Calculated properties

Calculations on Mo(CO)2(ads) on CO-precovered Mo(110) with a CO areal density of 8.9 × 10^14 cm⁻² (lateral cell area: 1.12 nm²) with rev-vdW-DF2 (remark: an adsorbed state may be short-lived) yield a shortest bond from adsorbate Mo to surface Mo of 2.53 Å, a shortest bond from adsorbate C to surface Mo of 2.09 Å, a shortest bond from adsorbate O to surface Mo of 2.15 Å, a longest Mo-C bond length within the adsorbate of 2.45 Å, a longest C-O bond length within the adsorbate of 1.28 Å and a Mo-O bond length within the adsorbate of 2.09 Å. Calculations on MoH(NH2)Cp2 adsorbed on Mo/N-terminated β-Mo2N(001) with rev-vdW-DF2 (remark: some starts fell apart, so it may be short-lived) yield a shortest bond from adsorbate Mo to surface Mo of 2.87 Å, a shortest bond from adsorbate C to surface Mo of 2.32 Å, a shortest bond from adsorbate H to surface Mo of 1.86 Å, a shortest bond from adsorbate N to surface Mo of 2.12 Å, a longest Mo-C bond length within the adsorbate of 2.60 Å and a longest C-C bond length within the adsorbate of 1.51 Å.